Simulation summary

B4 zinc monoxide, defect pair of Mg substituting for Zn and Si substituting for Zn (MgZn–SiZn), charge +2, Cs symmetry, local vibrational mode: the 3rd highest of 9 found about its light atoms
functional: r2SCAN
remark: further local modes may be missing
mode kinetic energy fraction on the defect Si: 0.44
normalized kinetic energy distribution (KED) weight in the mode for a neighboring O atom 1.67 Å away from the defect's Si: 0.34
normalized kinetic energy distribution (KED) weight in the mode for a neighboring O atom 1.66 Å away from the defect's Si: 0.17
tilt of the defect Si atom's oscillation direction away from the c-axis: 20 degrees

zircon-type hafnium(IV) silicate, defect pair of B substituting for Si and N substituting for O (BSi–NO), charge -1, spin 1/2, about Cs symmetry, nucleus: Hf with 7 O at 2.12 to 2.30 Å and 1 N at 2.18 Å, 2.18 Å from the atom with the most spin
functional: HSE06
local spin population from Voronoi analysis: 0.004 electrons
s contribution to the site's PAW-sphere spin magnetisation: -0.001 electrons
d-projected spin magnetization within the atom's PAW sphere: 0.001 electrons

Si₂Cl₆* → SiCl₂SiCl₃* + Cl* on the Si-terminated CoSi₂(111) surface with 1.3 iPr-amd/nm² preadsorbed, 1.49 nm² cell, iPr-amd: N,N'-diisopropylacetamidinate
functional: r2SCAN+rVV10//rev-vdW-DF2
remark: the same calculation in rev-vdW-DF2 missed its lab check on clean surfaces' barriers; the clean surface's cell may differ in width
ΔETS relative to the clean surface (gas-phase reference for both): -0.25 eV

amorphous ternary oxide containing indium and zinc in a mole ratio of 1 to 5, O atom (bonded to 4 Zn; 3.05 Å from the defect) at interstitial H (charge +1; as a hydroxyl; nearest metals Zn at 2.3 Å, Zn at 2.3 Å, Zn at 2.6 Å, Zn at 2.6 Å and Zn at 2.7 Å)
functional: r2SCAN
remark: such values missed their lab check; a learned potential made the glass
NQCC C_Q for ¹⁷O: -1.17 MHz
quadrupolar asymmetry: 0.46